Simulation summary

In2SrI4 (C2/m), (001) face, 16.4 Å film / HSE06 / γ_surf: 0.02 J m-2
GaNiPtSc (P6_3mc), (11-20) face, 10.4 Å film / PBEsol / γ_surf: 1.69 J m-2
CuCoSr2P2 (P-6m2), (11-20) face, 3.9 Å film / r²SCAN / γ_surf: 0.87 J m-2
Cs2TeCl4I2 (I4/mmm), (101) surface, 6.3 Å film / r²SCAN / γ_surf: 0.06 J m-2
Sn4CuAu2 (C2/m), (110) face, 3.9 Å film / PBEsol / γ_surf: 0.69 J m-2
Ga2PtY2 (C2/m), (010) face, 8.5 Å film / HSE06 (remark: doubtful: it includes the strain energy of another functional's geometry) / γ_surf: 1.48 J m-2
PtZr2Ge2 (P4/mbm), (100) face, 9.8 Å film / r²SCAN / γ_surf: 1.65 J m-2
Zn3Mg2Se5 (I-4m2), (100) face, 8.1 Å film / PET-MAD-S 1.6 (machine-learned potential) / γ_surf: 0.48 J m-2